Simulation summary

| crystal | case | functional | remark | result |
|---|---|---|---|---|
| unsupported (011) nanosheet comprising 8 cationic layers of orthorhombic Pca21-ZrO₂ | polar axis: c, adsorbed HCl: 1 per face, cell area: 38 Å² | r²SCAN on r²SCAN+rVV10 geometries | not checked against measurements; it may have no barrier to the lower form; sensitive to the arrangement of H; only metastable | vacuum level on the side the polarization points toward minus that on the opposite side -1.82 eV |
| clean Ru(0001) surface | reaction [C5H6O2]H* + MoO2Cl2 → [C5H6O2]MoOCl2(OH)* at a full inhibitor layer of acetylacetone (enol) (bound by Hacac → C5H7O2* + ½ H2; 2.5 per nm²), 1.57 nm² supercell, gas pressure 10 Pa | transition-state theory on optB88-vdW//r²SCAN+rVV10 | not checked against measurements; the product can fall back, so it assumes a further step that takes 1 s; with estimated vibrations | log10 of the net rate per site in s⁻¹ at 250 °C, for this reaction in the absence of competing ones 4.2; log10 of the net rate per site in s⁻¹ at 400 °C, for this reaction in the absence of competing ones 1.6; log10 of the net rate per site in s⁻¹ at 550 °C, for this reaction in the absence of competing ones -1.1 |